## W2Al in I4/mcm
r2SCAN results
net moment: 0.00 μB per atom

## TbFe2GeN in Cmcm, (112) surface
r2SCAN results
work function: 3.88 eV

## Ruddlesden-Popper Ba2RuO4
r2SCAN results
remark: the magnetic order is undecided
net moment: 0.29 μB per atom

## Y15Bi16MoO48 in R3
r2SCAN results
remark: the magnetic order is undecided
net moment: 0.04 μB per atom